{"formula": "tetragonal GeO₂", "case": "Si–vacancy complex (Si_Ge–V_Ge), charge -3, spin 1/2, about C1 symmetry, nucleus: Ge with 6 O at 1.74 to 1.95 Å, 1.93 Å from the atom with the most spin", "xc": "HSE06", "⁷³Ge quadrupolar coupling constant [MHz]": 42.0, "asymmetry parameter of the electric-field-gradient (EFG) tensor": 0.10, "net unpaired spin inside the atomic Voronoi polyhedron [electrons]": -0.006, "PAW-sphere s spin population of the atom [electrons]": -0.003, "PAW-sphere p spin population of the atom [electrons]": -0.007, "atomic d spin population ρ_d (PAW sphere) [electrons]": -0.001}